Calculated properties

Task: estimate the DFT (r2SCAN) result for Al vacancy diffusion along the Σ3(111)[11̄0] symmetric tilt grain boundary in CsCl-type IrAl (remark: not checked against measurements).
Answer: segregation energy of the defect from the IrAl lattice interior (negative = trapped at the boundary) 1.83 eV

Task: estimate the scalar-relativistic LDA result for a two-atom system of uncharged Fe and Cd in free space (b = 0 trajectory on the lowest electronic state found, as a function of relative translational energy) (remark: not checked against measurements).
Answer: distance of closest approach r0 at E = 1 eV 1.988 Å, distance of closest approach r0 at E = 3 eV 1.841 Å, distance of closest approach r0 at E = 10 eV 1.607 Å, distance of closest approach r0 at E = 30 eV 1.358 Å, distance of closest approach r0 at E = 100 eV 1.076 Å and distance of closest approach r0 at E = 300 eV 0.828 Å